Computed values

PET-MAD-S 1.6 (machine-learned potential) gives C15 NbCo2 (-1.2% uniaxial strain parallel to [111]) a strain energy per atom of 1.721 meV/atom and a stress along the uniaxial loading direction (positive for tension) of -3.794 GPa.

PET-MAD-S 1.6+D3(BJ) (machine-learned potential) predicts that SnPt2S4Se2 [P3m1] (+1.5% biaxial strain in the (0001) plane) has a strain energy per atom of 5.075 meV/atom and a ⟨σ_∥⟩ (tension positive) of 2.638 GPa.